reaction of Ti(OH)3–OTi(OH)3 (model compound for TiO2) with HF and the H3O⁺ ion that cleaves the Ti–O linkage in water, pathway with the new ligand coordinating to the metal first, 3 additional explicit waters, preformed etchant complex at 1 mol/L / ωB97M-V/SMD//B3LYP-D4 (remark: this method missed its lab check; the metal has fewer neighbors than in many solids, so may react far more easily than its film; the metal may hold too few waters; ωB97M-V's barriers on metals are below measured ones; forms with a further bridge, which can be much lower, were left out) / largest free energy barrier at 25 °C measured from the reactants or any preceding minimum: 52.9 kJ mol⁻¹ / log10(k_Eyring/s⁻¹) per bond at 25 °C with 1 mol/L pre-associated etchant: 3.5
aqueous cleavage of the Si-N bond of Si(NH2)2-NH in the ring Si(NH2)2NH(SiH2NH) (a cluster model of silicon nitride) by HF with H3O⁺, explicit solvation by 3 extra waters, 1 molar etchant in preassociated form, associative channel / r²SCAN-D4/SMD//B3LYP-D4 (remark: this method missed its lab check; ωB97M-V's Si-N barriers are far below those from measured etch rates) / largest free energy barrier at 25 °C measured from the reactants or any preceding minimum: 9.1 kJ mol⁻¹ / log10(k_Eyring/s⁻¹) per bond at 25 °C with 1 mol/L pre-associated etchant: 11.2
Si–O bond cleavage in Si(OH)2F-OSi(OH)3 (a cluster model of SiO2) by NH3 in aqueous solution, 3 additional explicit water molecules, 1 M etchant, associative mechanism / PBE0-D3(BJ)/SMD//B3LYP-D4 (remark: this method missed its lab check) / largest free energy barrier at 25 °C measured from the reactants or any preceding minimum: 90.9 kJ mol⁻¹ / log10 of the reaction rate per bond in 1/s from the Eyring equation at 25 °C with 1 M etchant: -3.1
the aqueous cleavage of the Si-Ge bond of SiH2(OH)-Ge(SiH3)3 (a cluster model of SiGe) by water, 3 further explicit waters, in pure water, an alternative to the lowest path found, direct path with no adduct / r²SCAN-D4/SMD//B3LYP-D4 (remark: this method missed its lab check; ωB97M-V's barriers for Ge and SiGe are far above those from measured etch rates) / largest free energy barrier at 25 °C measured from the reactants or any preceding minimum: 49.8 kJ mol⁻¹
aqueous reaction of [B(OH)2F-F]⁻ with OH⁻ that breaks the B–F bond, microsolvated by 3 additional H2O, c(etchant) = 1 mol/L, dissociative path / DLPNO-CCSD(T)/CBS//B3LYP-D4 plus ωB97M-V/SMD solvation (remark: this method missed its lab check; continuum solvation is poor at so high a charge) / largest free energy barrier at 25 °C measured from the reactants or any preceding minimum: 84.5 kJ mol⁻¹ / log10 of the reaction rate per bond in 1/s from the Eyring equation at 25 °C with 1 M etchant: -2.0
attack of NH3(aq) that breaks the Si–N bond of Si(NH2)2(OH)-NHSiH3 (a cluster representing silicon nitride), 3 additional explicit water molecules, 1 M etchant, associative mechanism / ωB97M-V/SMD//B3LYP-D4 (remark: this method missed its lab check; ωB97M-V's Si-N barriers are far below those from measured etch rates) / largest free energy barrier at 25 °C measured from the reactants or any preceding minimum: 91.5 kJ mol⁻¹ / log10 of the reaction rate per bond in 1/s from the Eyring equation at 25 °C with 1 M etchant: -3.2 / log_10 of the per-bond second-order Eyring rate constant (M⁻¹ s⁻¹) at 25 °C in the dilute limit: -3.2
aqueous Si-Ge scission with F⁻ as the etching species (Si(OH)3-GeH3 cluster for SiGe), 3 additional explicit water molecules, 1 M etchant, associative mechanism / ωB97M-V/SMD//B3LYP-D4 (remark: this method missed its lab check; ωB97M-V's barriers for Ge and SiGe are far above those from measured etch rates) / largest free energy barrier at 25 °C measured from the reactants or any preceding minimum: 33.0 kJ mol⁻¹ / log10 of the reaction rate per bond in 1/s from the Eyring equation at 25 °C with 1 M etchant: 7.0 / log_10 of the per-bond second-order Eyring rate constant (M⁻¹ s⁻¹) at 25 °C in the dilute limit: 7.0
Si–O bond cleavage in Si(OSiH3)F2-OSiH3 (a cluster model of SiO2) by HF in aqueous solution, 3 additional explicit water molecules, 1 M etchant, associative mechanism / ωB97M-V/C-PCM//B3LYP-D4 (remark: this method missed its lab check) / largest free energy barrier at 25 °C measured from the reactants or any preceding minimum: 49.2 kJ mol⁻¹ / log10 of the reaction rate per bond in 1/s from the Eyring equation at 25 °C with 1 M etchant: 4.2
Ge-Ge bond cleavage in Ge(GeH3)2(OH)-GeH3 (a cluster model of germanium) by HF2⁻ in aqueous solution, 1 M etchant, +3 explicit H2O, direct reaction, no adduct formed / LC-ωPBE-D3(BJ)/SMD//B3LYP-D4 (remark: this method missed its lab check; ωB97M-V's barriers for Ge and SiGe are far above those from measured etch rates) / largest free energy barrier at 25 °C measured from the reactants or any preceding minimum: 147.3 kJ mol⁻¹ / log10 of the reaction rate per bond in 1/s from the Eyring equation at 25 °C with 1 M etchant: -13.0
the aqueous cleavage of the Ge-H bond of Ge(SiH3)(OH)2-H (a cluster model of SiGe) by F⁻, 3 further explicit waters, etchant at 1 mol/L, associative path / r²SCAN-D4/SMD//B3LYP-D4 (remark: this method missed its lab check; ωB97M-V's barriers for Ge and SiGe are far above those from measured etch rates) / largest free energy barrier at 25 °C measured from the reactants or any preceding minimum: 112.5 kJ mol⁻¹ / log10 of the reaction rate per bond in 1/s from the Eyring equation at 25 °C with 1 M etchant: -6.9
water-induced Si–F bond scission in the SiH2(SiH3)–F cluster model of post-halogen-etch Si in aqueous media, in neat water with 3 additional explicit waters, associative route / ωB97M-V/C-PCM//B3LYP-D4 (remark: this method missed its lab check) / largest free energy barrier at 25 °C measured from the reactants or any preceding minimum: 75.9 kJ mol⁻¹ / log10 of the pseudo-first-order Eyring rate constant per bond in s⁻¹ at 25 °C in pure water: -0.5
reaction of the HF2⁻ ion with SiH(GeH3)2-H (a cluster model of SiGe) in water that breaks the Si-H bond, 3 additional explicit water molecules, 1 M etchant, associative mechanism / ωB97M-V/C-PCM//B3LYP-D4 (remark: this method missed its lab check) / largest free energy barrier at 25 °C measured from the reactants or any preceding minimum: 82.5 kJ mol⁻¹ / log10 of the reaction rate per bond in 1/s from the Eyring equation at 25 °C with 1 M etchant: -1.7